DFT results

- MgO [Fm-3m], Sc on Mg's site next to a vacancy of Mg, charge 0, spin 1/2, about Cs symmetry, nucleus: O with 6 Mg at 2.08 to 2.15 Å, 2.94 Å from the atom with the most spin: HSE06 (remark: HSE06, which gave the structure, may spread the hole too far) ¹⁷O A_iso -1.73 MHz, ¹⁷O anisotropic hfi parameter (A∥ − a)/2 -4.36 MHz, ¹⁷O NQCC -0.64 MHz, quadrupolar asymmetry parameter ηQ 0.63, Voronoi spin population of the atom 0.023 electrons, net p-electron spin within the atom's projector augmented-wave sphere 0.021 electrons
- 4H-CSi, Si-site Sc next to C-site N, 4H polytype, charge 0, on the C site with 4 Si at 1.88 to 1.90 Å and the Si site with 4 C at 1.88 to 1.89 Å, atom: C with 3 Si at 1.83 Å and 1 Sc at 2.10 Å, 2.1 Å from the defect: r²SCAN net Bader charge on C in the ground state -2.63 e, Δq_Bader(C) relative to the pristine bulk 0.10 e
- HfO₄Zr [Pc, #7], oxygen divacancy, on the O site with 2 Hf + 2 Zr neighbours at a mean 2.19 Å and the O site with 2 Hf + 2 Zr neighbours at a mean 2.19 Å, net spin 1 μB at charge -1 and 0 μB at charge -2, metastable configuration at charge -2: HSE06 (remark: one charge is never the lowest (negative U); such energies were too low in their lab check) vertical optical ionization energy, electron to the conduction band, initial charge state -2 1.14 eV
- Si₂Ti [Fddd, #70], Zr randomly substituted for Ti, Ti-site fraction 19%, overall site fraction 6.2/100, no phonons, direction-averaged: PBEsol + Kubo-Greenwood (remark: the extrapolation to zero broadening is over 20% unsure; unreliable and perhaps mostly an artifact, as the method gives even the perfect crystal a sizable resistivity) residual (zero-temperature) resistivity 3.5 μΩ-cm, ρ_res/c (c = defect concentration) 0.57 μΩ cm per % of sites
- alpha-quartz O₂Si, interstitial H next to Si-site C, total spin moment of 0 μB in the +1 charge state and 1 μB in the 0 charge state, with a metastable structure in the +1 charge state: r²SCAN (remark: it has rearranged away from the named sites; one charge is never the lowest (negative U)) configuration coordinate displacement ΔQ for the +1/0 transition 2.58 amu^½ Å, ΔR_max between charge states +1 and 0 0.61 Å
- amorphous InGaZnO₄ capped with amorphous Al₂O₃, O atom (bonded to 3 Al at 1.77 to 1.95 Å; 2.9 Å from the defect's centre; 2.7 Å into the amorphous Al2O3 from the interface) at an O vacancy with added S (charge 0; 5.3 Å into the amorphous Al2O3 from the interface) in a stack: r2SCAN ΔSCF on HSE06 geometries (remark: atoms' shifts narrowly missed their lab check; one small model of the interface) ΔBE(O 1s) vs. the interior mean of defect-free amorphous Al₂O₃ -0.38 eV
- As₂Se₃ [C2/m, #12], interstitial Ag: r2SCAN+rVV10 with HSE06 band edges (remark: a lower state may be missing; this method missed its lab check) most positive stable charge state 1 e
- clean monoclinic ZrO₂(-111) slab, surface Zr atom (bonded to 6 O, and to N of the adsorbate; 1.1 Å below the adsorbate-free surface's top heavy atom) beside intact adsorbed NH3, adsorbate coverage of 0.75 per nm²: PBEsol ΔSCF on r2SCAN+rVV10 geometries (remark: its lab check passed, but had no case like this; its calibration, in a metal, may not carry over; less sure for a transition metal in a compound) Zr 3d5/2 core-level binding energy (CLBE, from the surface's pre-adsorption vacuum level, aligned to one measured peak) 186.59 eV
- fully H-terminated diamond (111), i.e. one H atop each top-layer C, ordered monolayer of the alkyne C14H26 (C-H* + R-C≡CH → C-CH=CHR*, R = dodecyl), molecules packed at 4.56 per nm², 1 to a cell: optB88-vdW on rev-vdW-DF2 geometries (remark: not checked against measurements) average reaction energy per adsorbate (uncoated surface and gas as reference, negative = favourable) -2.59 eV
- free film of α-PbO2-type (Pbcn) TiO2, water chemical potential of -1.5 eV referenced to the isolated H2O molecule at 0 K, from bulk and surface energies alone: one-shot HSE06 on r2SCAN+rVV10 orbitals and geometries (remark: the same calculation in r2SCAN+rVV10 missed its lab check; probably wrong, as the bulk phases come out in the wrong order) thickness above which it is more stable than the rutile (P42/mnm) phase (at that phase's density) 23 nm
- amorphous In-Ga oxide (In:Ga = 1:2), O atom (bonded to 2 In and 1 Ga at 1.79 to 2.15 Å), defect-free, quenched sample 8: HSE06 on r2SCAN geometries (remark: such values missed their lab check; a learned potential made the glass) C_Q (e²qQ/h) of ¹⁷O 5.04 MHz
- ionization equilibrium [Au(C₃H₄N₂)(H₂O)]⁺ ⇌ H⁺ + [Au(C₃H₄N₂)(OH)] in aqueous media, ligand, in any protonation state: imidazole: ωB97M-V/SMD//B3LYP-D4 with no outer waters and a literature proton hydration energy (remark: this method missed its lab check; the method's mean absolute error on like measurements is 4.1 log units) pK_a at 25 °C 2.8, standard molar Gibbs energy of reaction at 25 °C 16.2 kJ/mol
- clean W(110), reaction NH2* → NH* + H* (ligand's decomposition on a metal; following NH3 → NH2* + H), 1.13 nm² surface cell: RPBE//r2SCAN+rVV10 (remark: not checked against measurements) activation barrier 0.67 eV, Ea,rev 1.47 eV
- alpha-Al2O3 [R-3c], F on O's site next to Mg on Al's site, charge -1, spin 1/2, about C1 symmetry, nucleus: F with 1 Al at 1.73 Å and 1 Mg at 1.94 Å, part of the defect, 2.62 Å from the atom with the most spin: DD-PBE0 on HSE06 geometries (remark: this charge is never the stable one) isotropic ¹⁹F hyperfine coupling constant 1758 MHz, ¹⁹F dipolar hyperfine coupling T (A∥ = A_iso + 2T) 144 MHz, Voronoi spin population of the atom 0.166 electrons
- amorphous 1:3:2 indium-gallium-zinc oxide, O atom (bonded to 2 Ga and 1 Zn; 2.73 Å from the defect) at interstitial H (charge +1; as a hydroxyl; nearest metals Zn at 2.5 Å, Zn at 2.5 Å, In at 2.6 Å, In at 2.7 Å and In at 2.8 Å): r²SCAN (remark: not checked against measurements; a learned potential made the glass; without the cell's charged background, about 0.2 eV higher per unit of positive charge; with the core hole its sign may differ) initial-state ΔBE(O 1s) vs. the O mean in the defect-free film 0.26 eV, O 1s binding energy shift in the initial-state approximation, relative to the same atom without the defect 0.19 eV
- HfO₄Si [I4₁/amd, #141], Hf-site Y next to Si-site B, charge -1, spin 1/2, about Cs symmetry, nucleus: Y with 8 O at 2.22 to 2.44 Å, part of the defect, 2.44 Å from the atom with the most spin: HSE06 (remark: the isotropic part lacks core polarization) ⁸⁹Y principal hyperfine coupling constant (smallest in magnitude) -8.07 MHz, intermediate-magnitude principal component of A(⁸⁹Y) -8.08 MHz, yttrium-89 principal hyperfine coupling of greatest magnitude -16.5 MHz
- Al(CH₃)₃ on acac-precovered Rh(111) (1.3 acac/nm²), 1.57 nm² cell, acac: acetylacetonate: r2SCAN+rVV10//rev-vdW-DF2 (remark: the same calculation in rev-vdW-DF2 missed its lab check on clean surfaces; the slab's lower magnetic state isn't used; the clean surface's cell may differ in width) E_ads − E_ads(clean surface), positive if weaker 0.07 eV
- gas-phase ion-pair formation e⁻ + Se(tBu)2 → Se(tBu)⁻ + tBu⁺ + e⁻: ωB97M-V//ωB97X-D3(BJ) (remark: not checked against measurements) minimum energy thermochemically required for the reaction at 0 K 7.09 eV
- hexagonal La₂O₃ [P-3m1, #164], La-site Y next to La-site Hf, charge 0, spin 1/2, about C1 symmetry, nucleus: La with 7 O at 2.37 to 3.11 Å, 3.62 Å from the atom with the most spin: HSE06 Voronoi spin population of the atom 0.130 electrons, s-projected spin magnetization within the atom's PAW sphere 0.002 electrons, net p-electron spin within the atom's projector augmented-wave sphere 0.005 electrons, d-orbital spin population in the atom's PAW sphere 0.050 electrons, Nf↑ − Nf↓ in the atom's PAW sphere 0.013 electrons
- amorphous HfO₂ (6.7 F nm⁻²), etch step *HfF5 + HF(g) → *HfF5-F + H (on 1 O) (HF splitting its H-F bond), at a site where one Hf atom starts bonded to F at 1.89, F at 2.06, F at 2.09, F at 2.15, F at 2.16, O at 1.96 Å, 1.19 nm² cell: HSE06-D3(BJ)//r2SCAN+rVV10 (remark: not checked against measurements; one patch of a glass that a learned potential made; one site of one small amorphous model; the surface is metastable, as it has a lower form) E_ads before reaction (negative = bound) -0.42 eV, reaction energy referenced to the separated reactants -0.41 eV
- Si₃H₈ on Si-terminated MnP-type RhSi(011) (cell axes b < a < c) pre-covered with 10.1 F/nm², surface cell area 1.58 nm²: rev-vdW-DF2 (remark: the surface itself rearranges; the layer rearranges into a lower form than its reference; the layer has a lower arrangement that the search missed; may include a further rebuilding of the surface) closest H(ads)–Rh(surf) contact 1.88 Å, longest intra-adsorbate Si-H bond length 1.58 Å, largest Si-Si bond length inside the adsorbate 2.36 Å
- CaO [Fm-3m, #225], (110) surface, slab thickness: 15.2 Å, surface cell: 1×1 (relaxed), spacing of the cleaved atomic planes: 1.69 Å, termination: Ca/O on each side, site: outermost Ca: r²SCAN outward displacement from the ideal bulk position -0.12 Å, displacement parallel to the surface from the ideal bulk site 0.00 Å, Bader charge 1.51 e, shortest Ca-O interatomic distance 2.266 Å
- a bilayer of H-MoSTe (S-Mo-Te from the bottom) midway between AbA BcB and AbA CaC stacking, sites lettered from the bottom, anions in capitals: optB86b-vdW (remark: not checked against measurements; rough, as the gap is nearly or fully closed; sensitive to the choice of valence shells) relative stacking energy (AbA BcB set to zero) 26.99 meV per unit cell, interlayer distance between facing atomic planes 3.334 Å
- c-Si, interstitial Cu next to substitutional Ge, charge 0, spin 1/2, about C2v symmetry, nucleus: Si with 4 Si at 2.35 Å, 4.77 Å from the atom with the most spin, mean of 2 alike: DD-PBE0 on HSE06 geometries (remark: probably depends on the cell's size) Voronoi spin population of the atom 0.028 electrons
- amorphous Al2O3 between Pt(111) electrodes, O atom (bonded to 3 Al at 1.84 to 2.27 Å and 1 Pt at 2.12 Å; 2.5 Å into the amorphous Al2O3 from the electrode's outer plane) in a stack: PBEsol ΔSCF on r2SCAN geometries (remark: atoms' shifts narrowly missed their lab check; one small model of the interface; the oxide's binding energies are probably too high) O 1s core-electron binding energy (CEBE) from the Fermi level, with one-line calibration to experiment 529.73 eV
- a free-standing (100) film of 6 cation layers cut from polar orthorhombic (Pca21) HfO2, polar axis c, 1×2 cell, bare, doped with 2 Dy for Hf and 1 O vacancy per 51 Å² cell, dopants in the outermost cation layer: r2SCAN+rVV10 (remark: this method missed its lab check; the doped film is only metastable; the doped film is only metastable with the dopants in the middle; includes a rearrangement of a face with the dopants in the middle) segregation energy of dysprosium relative to the middle of the film, negative if favourable -0.638 eV per Dy
- zinc blende AsGa, vacancy on the As sublattice next to As-site S, μ_tot(q = +2) = 0 μB, μ_tot(q = +1) = 1 μB: r²SCAN (remark: one charge is never the lowest (negative U); the pair isn't bound at some charges) configuration coordinate displacement ΔQ for the +2/+1 transition 8.89 amu^½ Å, ΔR_max between charge states +2 and +1 0.80 Å
- AlGa₃P₄ [P-43m, #215], Ga-site Sc, ordered alloy: DD-RSH-CAM shortest Sc–P separation, defect charge 0 2.49 Å, off-centre displacement of the Sc atom at charge 0 0.02 Å
- reaction Ru(EtCp)(dmpd)* → Ru(CH3C(CH)CHC(CH2)CH3)(EtCp)* + H* on Ru(10-15), dmpd: 2,4-dimethylpentadienyl: harmonic transition-state theory on RPBE//rev-vdW-DF2 (remark: an adsorbate's ring lies on the surface, and has nearly left its metal) log10 of the reverse reaction rate per site in s⁻¹ at unit coverages and 300 °C 0.1
- a shorted capacitor of wurtzite Al0.67Sc0.33N (0001) between Ti-ended TiN(111) electrodes, 8 cation planes thick, ordered alloy with zigzag chains of the rarer cation, rock-salt TiN strained to fit the film, abrupt single-domain model, with Ru in place of the metal of the electrode's first plane at its top interface, polarized away from the top interface: LDA on r2SCAN+rVV10 geometries (remark: not checked against measurements; the electrode is strained by up to 5.6%; an electrode reconstructed) change of the top interface's conduction-band barrier relative to the unmodified interface 0.83 eV
- the reaction HfCp2* → Hf(cyclo[CCHCHCHCH])(Cp)* + H* on Si-terminated HfSi(210) (axes b < c < a): harmonic transition-state theory on RPBE//rev-vdW-DF2 log10 of the rate constant of the forward reaction in s⁻¹ at 200 °C 9.1, log10 of the rate constant of the forward reaction in s⁻¹ at 300 °C 9.7, log10 of the rate constant of the forward reaction in s⁻¹ at 400 °C 10.2, log10 of the reverse reaction rate per site in s⁻¹ at unit coverages and 300 °C 7.0
- the gas-phase oxidative addition Ru(cod)(CO)2 + H2O → RuH(cod)(OH)(CO)2, cod: 1,5-cyclooctadiene: ωB97M-V//ωB97X-D3(BJ) (remark: this method missed its lab check on transition metals' reaction enthalpies) enthalpy of reaction at 298 K -36.4 kJ/mol, reaction Gibbs energy ΔrG at 100 °C and 1 bar 21.7 kJ/mol, reaction Gibbs energy ΔrG at 200 °C and 1 bar 37.1 kJ/mol, reaction Gibbs energy ΔrG at 300 °C and 1 bar 52.3 kJ/mol, reaction Gibbs energy ΔrG at 400 °C and 1 bar 67.2 kJ/mol